Calculated properties

Ir(CH2CHCH2)3* → Ir(CH2CHCH2)2(CH2CCH2)* + H* on Ir(111) precovered with 5.6 CO/nm², surface cell area 1.61 nm²
functional: optB88-vdW//rev-vdW-DF2
remark: the same calculation in rev-vdW-DF2 missed its lab check on clean surfaces' barriers; the barrier may be too low, as DFT didn't follow the whole path; any barrier to entering the layer is left out
transition-state energy referenced to the vapor-phase reactant: -0.76 eV

step Mo(C6H6)2* → Mo(cyclo[CCHCHCHCHCH])(C6H6)* + H* on Mo(110) at a CO precoverage of 9.1 × 10¹⁴ cm⁻², surface cell area 1.75 nm²
functional: RPBE//rev-vdW-DF2
remark: the barrier may be too low, as DFT didn't follow the whole path; any barrier to entering the layer is left out; DFT didn't follow the whole path
transition-state energy referenced to the vapor-phase reactant: 1.59 eV

splitting of surface-bound RhCl(CO)2 into surface-bound Rh(CO)2 and Cl on the Al/Rh-terminated (110) face of RhAl already carrying 15.8 adsorbed rhodium atoms per square nanometer, surface cell area 1.01 nm²
functional: r2SCAN+rVV10//rev-vdW-DF2
remark: the same calculation in rev-vdW-DF2 missed its lab check on clean surfaces' barriers
transition-state energy referenced to the vapor-phase reactant: -4.50 eV

the reaction Al(N(CH3)2)3* → Al(N(CH3)2)2* + N(CH3)2* on Al/Sc-terminated Al3Sc(111) precovered with 6.9 Cl per nm², 2.03 nm² cell
functional: RPBE//rev-vdW-DF2
transition-state energy referenced to the vapor-phase reactant: 2.12 eV
ΔE_a,app (covered − clean), with gas-phase reference states: 1.88 eV

Co(CO)3(NO)* → Co(CO)2(NO)* + CO* on H-precovered, Si-terminated CoSi2(111) (8.1 H/nm²), surface cell area 1.12 nm²
functional: r2SCAN+rVV10//rev-vdW-DF2
remark: the same calculation in rev-vdW-DF2 missed its lab check on clean surfaces' barriers; counts from the reactant's rearranged layer; the top may be too high, as its layer is in a higher form than the reactant's; any barrier to entering the layer is left out
transition-state energy referenced to the vapor-phase reactant: 0.04 eV

reaction Ni(dmap)2* → Ni(CH3N(CH3)CH2C(CH3)O)(dmap)* + H* on Al/Ni-terminated NiAl(110) precovered with 1.2 dmap per nm², 1.64 nm² cell, dmap: 1-dimethylamino-2-propoxide
functional: optB88-vdW//rev-vdW-DF2
remark: the same calculation in rev-vdW-DF2 missed its lab check on clean surfaces' barriers; the layer has a lower arrangement that the search missed; the search may have missed a lower arrangement of the layer; any barrier to entering the layer is left out
transition-state energy referenced to the vapor-phase reactant: -0.60 eV

SiH2I2* → SiH2I* + I* step on Co/Si-terminated CoSi(100) carrying 3.2 preadsorbed N,N'-dimethylacetamidinate (Me-amd) ligands per nm², 1.56 nm² cell, Me-amd: N,N'-dimethylacetamidinate
functional: optB88-vdW//rev-vdW-DF2
remark: the same calculation in rev-vdW-DF2 missed its lab check on clean surfaces' barriers; the layer has a lower arrangement that the search missed; the saddle has no imaginary mode on a rigid slab; any barrier to entering the layer is left out; the saddle is mainly another motion than the bond's breaking
transition-state energy referenced to the vapor-phase reactant: -0.27 eV

the reaction SiH3N(CH3)2* → N(CH3)2* + SiH3* on Ni/Si-terminated NiSi(111) precovered with 1.7 CH2CHCH2 per nm², 1.16 nm² cell
functional: rev-vdW-DF2
remark: this method missed its lab check on clean surfaces' barriers
transition-state energy referenced to the vapor-phase reactant: -0.73 eV